Computed values

| Crystal | Space group | Case | Theory | Smallest-magnitude principal component of the carbon-13 HFC tensor [MHz] | ¹³C hyperfine principal value A2 (intermediate in magnitude) [MHz] | Largest-magnitude principal component of the carbon-13 HFC tensor [MHz] | Core contribution to A_iso(¹³C) [MHz] |
|---|---|---|---|---|---|---|---|
| 4H-SiC | P63mc | complex formed by a C self-interstitial and a C self-interstitial (C_i–C_i), 4H polytype, charge +1, spin 1/2, about Cs symmetry, nucleus: C with 4 Si at 1.80 to 1.90 Å, 2.8 Å from the atom with the most spin, mean of 2 alike | HSE06 hybrid DFT | 11.0 | 11.3 | 32.7 | -7.65 |